Formula  Symmetry  Case  Functional  Remark  Calculated VBM–CBM gap [eV]  measured
SrCaSnP$_2$  No. 36  -  AM05  -  0.25  -
YAlO$_2$S  No. 99  -2.4% biaxial strain in the (001) plane  DFT-LDA  -  3.33  -
Ta$_2$Re$_2$S$_6$TeSe  No. 8  -  TM  -  0.00  -
Rb$_2$Al$_2$As$_2$O  No. 12  -  DFT (PBEsol)  -  1.80  -
Zr$_6$In$_2$N  No. 123  on the lattice of Ti6In2N  r2SCAN meta-GGA  -  0.00  -
NbCrMo$_2$C$_2$N$_2$  No. 164  -  PBEsol+DMFT  -  0.00  -
CdGa$_4$Sb$_4$Se  No. 160  -  N12-SX  -  0.77  -
HgPbF$_6$  No. 148  on the lattice of HgRhF6  evGW@r²SCAN  -  4.74  -
CaLaPd$_2$As$_2$  No. 164  -  HSE06 hybrid DFT  -  0.00  -
Cs$_2$NaAsF$_6$  No. 225  -  HSE06 hybrid DFT  -  5.95  -
LaWO$_4$  No. 65  -  DFT (PBEsol)  -  0.00  -
KAgH$_3$  No. 139  -  SCAN  -  0.42  -
Hf2CrMn3  R-3m  +2.4% biaxial strain in the (10-10) plane, other dimensions held  DFT (PBEsol)  doubtful  0.00  -
C10H8Br2Cl2N2Pd  P-1  at 1 GPa  r²SCAN+D3(BJ)  -  2.74  -
MnPt2Ni4  C2/m  -  DFT-LDA  -  0.00  -
CdMn$_3$Se$_2$Te$_2$  No. 160  at 1.5 GPa  HSE06 hybrid DFT  not the ground state; doubtful  0.94  -
PbGe$_3$SSe$_3$  No. 8  -2.25% uniaxial strain along [010]  DFT (PBEsol)  -  0.00  -
MgBeSnPbP4  I-4  -  r2SCAN meta-GGA  -  0.85  -
In$_3$GaPAs$_3$  No. 8  -  evGW@r²SCAN  -  0.68  -
Zn$_8$SeTe$_7$  No. 42  -  DFT (PBEsol)  -  1.16  -
CoCrH$_6$  No. 148  -  PBEsol+SOC  -  0.28  -
TiMnCrO6  P312  -  r2SCAN meta-GGA  not the ground state; doubtful: the cell's symmetry or starting geometry may have kept it from a lower structure  0.00  -
K$_2$Pd$_2$CoS$_4$  No. 69  spins ferromagnetic  WC  -  0.00  -
HfAuAg4  F-43m  on the lattice of HfAuCu4  DFT (PBEsol)  -  0.00  -
La$_3$Al$_4$Ge$_2$  No. 12  -  HSEsol  -  0.00  -
Sc$_4$GeTe$_3$  No. 65  P2/m order  r2SCAN meta-GGA  -  0.00  -
Ca$_5$Cd$_4$Al  No. 123  -  M06-SX  -  0.00  -
PbHfS$_3$  No. 62  -  sX-LDA  -  1.12  -
TaTiMoPd  No. 99  +3% shear strain between [100] and [001]  BEEF-vdW  -  0.00  -
beta-Li$_3$PO$_4$  -  -3% uniaxial strain along [100], other dimensions held  HSE06 hybrid DFT  -  8.03  unstrained Li3PO4 (γ, Pnma): band gap = 8.0 eV (single crystal)
CaLaAg$_2$Pb$_2$  No. 164  -  HISS  -  0.00  -
In$_2$CaGe  No. 225  -  HSE06 hybrid DFT  -  0.00  -